compound; space group; functional; remark; harmonic ΔG of formation at 200 °C [eV atom⁻¹]; harmonic ΔG of formation at 300 °C [eV atom⁻¹]; harmonic ΔG of formation at 400 °C [eV atom⁻¹]
FeB-type HfSi; -; RPBE//rev-vdW-DF2; not checked against measurements; -0.762; -0.757; -0.753
Hf2 Si1; I4/mcm; RPBE//rev-vdW-DF2; not checked against measurements; -0.702; -0.698; -0.694